Computed values

Crystal	Symmetry	Functional	Remark	Hf2SnSiO8–Hf2SnGeO8 mixing energy (I-4m2 endmembers as reference) [meV per atom]
Hf4Sn2SiGeO16	P-4m2	PBE	doubtful: it includes the strain energy of another functional's geometry	1.162